DFT results

1. interstitial O at the asymmetric 77° grain boundary (9 -5 -4 -3)/(-3 8 -5 -7) in hcp Ru, site ranked 85 of 116 from the most stable by a learned potential, 1.09 solute atoms per nm²: r2SCAN (remark: may depend on the cell's size) d_min(O-Ru) 1.91 Å, Bader-analysis charge state of the oxygen solute (negative = electrons gained) -0.97 e, Voronoi volume of the O solute 10.1 Å³